{"formula": "NiCaSiN", "sg": "P4/nmm", "xc": "r2SCAN", "elongation of the Wulff shape": 1, "Wulff shape flatness": 1.308, "proportion of the equilibrium particle surface occupied by the dominant facet type [%]": 49, "average surface energy γ_avg of the Wulff particle [J/m²]": 1.18, "formation energy of a 5-nanometer particle [eV/atom]": -0.871, "equilibrium crystal shape (ECS) sphericity Ψ": 0.90}
{"formula": "B82-Zr2Al", "sg": "P63/mmc", "xc": "r2SCAN", "elongation of the Wulff shape": 1, "Wulff shape flatness": 1, "proportion of the equilibrium particle surface occupied by the dominant facet type [%]": 32.8, "average surface energy γ_avg of the Wulff particle [J/m²]": 1.87, "formation energy of a 5-nanometer particle [eV/atom]": -0.094, "equilibrium crystal shape (ECS) sphericity Ψ": 0.96}
{"formula": "ScFeSi", "sg": "Pnma", "xc": "r2SCAN+rVV10", "elongation of the Wulff shape": 1, "Wulff shape flatness": 1.03, "proportion of the equilibrium particle surface occupied by the dominant facet type [%]": 32, "average surface energy γ_avg of the Wulff particle [J/m²]": 1.98, "formation energy of a 5-nanometer particle [eV/atom]": -0.379, "equilibrium crystal shape (ECS) sphericity Ψ": 0.95}
{"formula": "CaHfB₂O₆", "sg": "R3̄", "xc": "r2SCAN+rVV10", "elongation of the Wulff shape": 1, "Wulff shape flatness": 1.05, "proportion of the equilibrium particle surface occupied by the dominant facet type [%]": 63, "average surface energy γ_avg of the Wulff particle [J/m²]": 1.03, "formation energy of a 5-nanometer particle [eV/atom]": -3.144, "equilibrium crystal shape (ECS) sphericity Ψ": 0.906}
{"formula": "HgSb₂", "sg": "P3̄m1", "xc": "r2SCAN+rVV10", "elongation of the Wulff shape": 1, "Wulff shape flatness": 1.07, "proportion of the equilibrium particle surface occupied by the dominant facet type [%]": 37, "average surface energy γ_avg of the Wulff particle [J/m²]": 0.45, "formation energy of a 5-nanometer particle [eV/atom]": 0.142, "equilibrium crystal shape (ECS) sphericity Ψ": 0.96}
{"formula": "LuKO₂", "sg": "R3̄m", "xc": "r2SCAN", "elongation of the Wulff shape": 1, "Wulff shape flatness": 1.05, "proportion of the equilibrium particle surface occupied by the dominant facet type [%]": 85, "average surface energy γ_avg of the Wulff particle [J/m²]": 0.72, "equilibrium crystal shape (ECS) sphericity Ψ": 0.84}
{"formula": "Ga₂BiSe₄", "sg": "P4/nnc", "xc": "r2SCAN+rVV10", "elongation of the Wulff shape": 1.691, "Wulff shape flatness": 1, "proportion of the equilibrium particle surface occupied by the dominant facet type [%]": 34, "average surface energy γ_avg of the Wulff particle [J/m²]": 0.45, "formation energy of a 5-nanometer particle [eV/atom]": -0.532, "equilibrium crystal shape (ECS) sphericity Ψ": 0.92}
{"formula": "SrBaO₂", "sg": "R3̄m", "xc": "r2SCAN", "elongation of the Wulff shape": 1.007, "Wulff shape flatness": 1, "proportion of the equilibrium particle surface occupied by the dominant facet type [%]": 100, "average surface energy γ_avg of the Wulff particle [J/m²]": 0.47, "formation energy of a 5-nanometer particle [eV/atom]": -2.760, "equilibrium crystal shape (ECS) sphericity Ψ": 0.81}
{"formula": "Ac2BiTe", "sg": "Pmmn", "xc": "r2SCAN", "elongation of the Wulff shape": 1.01, "Wulff shape flatness": 1.016, "average surface energy γ_avg of the Wulff particle [J/m²]": 0.47, "formation energy of a 5-nanometer particle [eV/atom]": -1.382, "equilibrium crystal shape (ECS) sphericity Ψ": 0.81}
{"formula": "Ta₂Bi₄O₁₁", "sg": "P1̄", "xc": "r2SCAN", "elongation of the Wulff shape": 1.04, "Wulff shape flatness": 1.2, "proportion of the equilibrium particle surface occupied by the dominant facet type [%]": 26, "average surface energy γ_avg of the Wulff particle [J/m²]": 0.57, "formation energy of a 5-nanometer particle [eV/atom]": -2.029, "equilibrium crystal shape (ECS) sphericity Ψ": 0.90}
{"formula": "Ni₂N", "sg": "P4/mmm", "xc": "r2SCAN", "remark": "with most of the surface rearranged", "elongation of the Wulff shape": 1.66, "Wulff shape flatness": 1, "proportion of the equilibrium particle surface occupied by the dominant facet type [%]": 53, "average surface energy γ_avg of the Wulff particle [J/m²]": 1.37, "formation energy of a 5-nanometer particle [eV/atom]": 0.197, "equilibrium crystal shape (ECS) sphericity Ψ": 0.89}
{"formula": "AuLaO", "sg": "P4/nmm", "xc": "r2SCAN+rVV10", "elongation of the Wulff shape": 1, "Wulff shape flatness": 1.27, "proportion of the equilibrium particle surface occupied by the dominant facet type [%]": 43, "average surface energy γ_avg of the Wulff particle [J/m²]": 0.91, "formation energy of a 5-nanometer particle [eV/atom]": -2.256, "equilibrium crystal shape (ECS) sphericity Ψ": 0.93}
{"formula": "Sc₅Si₆", "sg": "Cmmm", "xc": "r2SCAN", "elongation of the Wulff shape": 1.1, "Wulff shape flatness": 1.018, "proportion of the equilibrium particle surface occupied by the dominant facet type [%]": 43, "average surface energy γ_avg of the Wulff particle [J/m²]": 1.19, "formation energy of a 5-nanometer particle [eV/atom]": -0.586, "equilibrium crystal shape (ECS) sphericity Ψ": 0.91}
{"formula": "Ti3VC4", "sg": "Cmmm", "xc": "r2SCAN", "elongation of the Wulff shape": 1.05, "Wulff shape flatness": 1.001, "average surface energy γ_avg of the Wulff particle [J/m²]": 1.58, "formation energy of a 5-nanometer particle [eV/atom]": -0.729, "equilibrium crystal shape (ECS) sphericity Ψ": 0.81}
{"formula": "Hf₂Ge", "sg": "I4/mcm", "xc": "r2SCAN", "elongation of the Wulff shape": 1, "Wulff shape flatness": 1.06, "average surface energy γ_avg of the Wulff particle [J/m²]": 2.093, "formation energy of a 5-nanometer particle [eV/atom]": -0.403, "equilibrium crystal shape (ECS) sphericity Ψ": 0.96}
{"formula": "ZrSrO₃", "sg": "Cmcm", "xc": "r2SCAN+rVV10", "elongation of the Wulff shape": 1.03, "Wulff shape flatness": 1.05, "proportion of the equilibrium particle surface occupied by the dominant facet type [%]": 21, "average surface energy γ_avg of the Wulff particle [J/m²]": 1.51, "formation energy of a 5-nanometer particle [eV/atom]": -3.479, "equilibrium crystal shape (ECS) sphericity Ψ": 0.93}